Calculated properties

Calculations on SnCd4Se5 in I4/mmm (+2% strain along the [110] axis, no transverse cell relaxation) with HISS yield a calculated E_gap of 0.00 eV.
Calculations on Si in Ia-3 (ε_[001] = +1.5%, uniaxial) with SG4 (remark: doubtful: differences from other cells or methods may come from unequal k-meshes, smearings or other settings) yield a lowest zone-center optical phonon frequency (negative if imaginary) of 136.8 cm⁻¹.
Calculations on AlAgZr2 in Pmmm with SCAN yield a D(E) averaged from about 0.2 eV below to about 0.2 eV above EF of 0.729 states/eV per atom and an average Fermi velocity of 4.567 10⁵ m/s.
Calculations on Fr5CuO2Po in P4/mmm (+1.5% uniaxial strain along [110], other dimensions held) with LC-ωPBE yield a calculated E_gap of 6.01 eV.
Calculations on WTa7 in Cmmm with LDA (VWN) yield a D(E) averaged from about 0.2 eV below to about 0.2 eV above EF of 1.198 states/eV per atom.
Calculations on Zn4SnS5 in Imm2 (lattice fixed to that of SnZn4Se5) with MACE-MPA-0 (machine-learned potential) (remark: doubtful: the cells may differ in a second way, such as a distortion that only some of them made, so their differences needn't come from the stated change; without LO-TO splitting) yield a maximum zone-center phonon frequency (no LO-TO splitting) of 251 cm⁻¹.
Calculations on WHf5 in P4/mmm with PET-OMat-S (machine-learned potential) yield a lowest zone-center optical phonon frequency (negative if imaginary) of 51.66 cm⁻¹.
Calculations on IrRu7 in P-6m2 with PET-OMAD-S (machine-learned potential) yield a volume per atom of 13.4 Å³/atom.
Calculations on ZnPb5S3Se3 in R3 with TASK yield an effective mass of electrons of 0.61 m_e.
With GGA-PBEsol, we obtain for AlGa7As7P in R3m an effective mass of electrons of 0.04 m_e.
With MACE-MPA-0 (machine-learned potential), we obtain for Zn3CdO4 in P-4m2 (ε_[001] = -0.5%, uniaxial) a volume per atom of 13.4 Å³/atom.
With GGA-PBEsol, we obtain for CsLiTeO4 in F-43m a ΔHf of -1.44 eV per atom.